DFT results

Q: What does band alignment (HSE06, as a correction to r²SCAN+rVV10) give for the (11-20) CdF6NaY surface (P3) (against: GaAs)?
A: The HSE06 CBO vs. GaAs at the lowest-energy facet is 1.18 eV, the VBO for holes coming from GaAs (HSE06, most stable face) is 4.93 eV and the HSE06 limiting barrier height for carriers from GaAs is 1.18 eV.